First-principles data

With r²SCAN, we obtain for LuTiO3 perovskite a net magnetic moment μ of 0.20 Bohr magnetons per atom. With the study of a defect (r²SCAN, against HSE06's band edges), we obtain for a Sb-for-S substitution (SbS) in monoclinic CuZn2AlS4 in Pc, No. 7 a defect formation energy at mid-gap under the most favorable growth conditions of 1.95 eV. Calculations on hexagonal Hf3Ge2Nb2N4 in P-6m2, No. 187 with r²SCAN yield a formation energy from the elements of -1.26 eV per atom. Calculations on Ag2Nb13S24 in P3m1 with r²SCAN yield an incompressibility of 59 GPa. With r²SCAN+rVV10, we obtain for the (101) surface of AsSBr in P21/c a specific surface energy of 0.22 J/m2. With r²SCAN, we obtain for the orthorhombic Y5Rh4(010) surface in Pnma, No. 62 a work function of 3.69 eV. With HSE, we obtain for rhombohedral ScGeTe3 in R-3, No. 148 a calculated E_gap of 0.98 eV. Calculations on Ba2CuO(PO4) in Pbcm with HSE yield a calculated direct band gap of 3.35 eV and a calculated Eg (with SOC) of 3.34 eV. With r²SCAN+rVV10, we obtain for tetragonal MgAl2SnSb4 in I-4, No. 82 a calculated E_gap of 0.57 eV. Calculations on tetragonal Ba3Sc2HfO8 in P4/mmm, No. 123 with r²SCAN yield a mean atomic volume of 15.3 Å^3/atom. With r²SCAN, we obtain for orthorhombic ZnAl2As2Te in C2221, No. 20 a net magnetic moment μ of 0.00 Bohr magnetons per atom. Calculations on BiGeSbO6 in P312 with HSE yield a mean atomic volume of 12.7 Å^3/atom. With r²SCAN+rVV10, we obtain for orthorhombic ordered BeTe0.5Se0.5 in Pmc21, No. 26 a calculated density of 4.74 g/cc, an E_compound − E_competing phases of 38 meV atom⁻¹ and a cohesion energy of 3.91 eV per atom. Calculations on Zr7TiNi8BAs7 in Pm with GGA-PBEsol yield a net magnetic moment μ of 0.00 Bohr magnetons per atom. Calculations on orthorhombic Sr23HgZr4O32 in Cmmm, No. 65 with PBE0 yield a calculated density of 4.97 g/cc. Calculations on Gd2W3O12 in Pbcn with HSE yield a calculated E_gap of 6.19 eV. Calculations on orthorhombic K16Cd8OTe15 in Pmn21, No. 31 with r²SCAN+rVV10 yield a net magnetic moment μ of 0.00 Bohr magnetons per atom. Calculations on hexagonal HfReSi in P-62m, No. 189 with r²SCAN yield an incompressibility of 232 GPa. Calculations on orthorhombic HfIn in Cmcm, No. 63 with GGA-PBEsol yield a formation energy from the elements of -0.16 eV per atom. Calculations on SrSc2S4 in Pnma with r²SCAN+rVV10 yield a shear modulus μ of 44 GPa and an elastic modulus of 112 GPa. Calculations on orthorhombic ordered RuGe0.5Si0.5 in Pmma, No. 51 with r²SCAN yield a mean atomic volume of 13.0 Å^3/atom. Calculations on orthorhombic LiYO2 in Pnma, No. 62 with HSE yield a calculated direct band gap of 6.38 eV and a calculated Eg (with SOC) of 6.35 eV. Calculations on the (120) surface of MgZnSnIrSbO8 in P212121 with r²SCAN yield a specific surface energy of 1.14 J/m2. Calculations on monoclinic HfNbO4 in P21/c, No. 14 with r²SCAN yield a mean atomic volume of 12.3 Å^3/atom. With r²SCAN, we obtain for the orthorhombic LiBaAlAs2(013) surface in Fddd, No. 70 an ionization potential (IP) of 4.13 eV. Calculations on orthorhombic Hf4Nb4TlSi8Sb4Te4 in Cmmm, No. 65 with r²SCAN+rVV10 yield a mean surface energy of the equilibrium morphology of 0.63 J/m2, a Wulff area fraction of the main facet family of 68 %, a flatness of the minimum-surface-energy crystal shape of 4.72, a Wulff shape elongation of 1.01, a sphericity of the Wulff shape of 0.64 and a formation energy E_f of 5 nm NPs of -0.455 eV per atom. Calculations on cubic TiCu4Po4 in P-43m, No. 215 with HSE yield a calculated direct band gap of 1.48 eV and a calculated Eg (with SOC) of 1.03 eV. With r²SCAN+U, we obtain for cubic Cu3Ge2Nb2O12 in Pn-3, No. 201 a calculated band gap volume deformation potential of -1.25 eV, a dE_g/dP of 5.3 meV per GPa, a calculated change in the minimum direct gap per unit volumetric strain of -1.25 eV and a relative change in magnetic moments Δm/m at ΔV/V = +1% of 0.08 %. With r²SCAN, we obtain for tetragonal RbBa4Nb13O22 in I4mm, No. 107 a flatness of the minimum-surface-energy crystal shape of 2.35, a Wulff area fraction of the main facet family of 53 %, a mean surface energy of the equilibrium morphology of 0.88 J/m2 and a formation energy E_f of 5 nm NPs of -2.566 eV per atom. Calculations on trigonal CuSbTe in P-3m1, No. 164 with r²SCAN yield a formation energy from the elements of -0.05 eV per atom. With r²SCAN, we obtain for monoclinic HfTi2O6 in Pm, No. 6 (no spin) a formation energy from the elements of -3.47 eV per atom. Calculations on tetragonal RbIr2B2 in I4/mmm, No. 139 with r²SCAN+rVV10 yield a mean atomic volume of 19.0 Å^3/atom.